Simulation summary

## diamond-cubic Ge [Fd$\bar{3}$m], substitutional indium atom adjacent to a single vacancy (In$_{\mathrm{Ge}}$–V$_{\mathrm{Ge}}$), at the measured lattice, charge -2, spin 1/2, about C2h symmetry, nucleus: Ge with 3 Ge at 2.46 to 2.49 Å and 1 In at 2.83 Å, 3.74 Å from the atom with the most spin, mean of 2 alike
r2SCAN on HSE06 geometries results
remark: probably depends on the cell's size; sensitive to the k-mesh; rough, as it's sensitive to the k-mesh; the isotropic part lacks core polarization
isotropic component of the germanium-73 hyperfine tensor: 6.39 MHz
⁷³Ge dipolar hyperfine constant T (A∥ = a$_{iso}$ + 2T): 0.16 MHz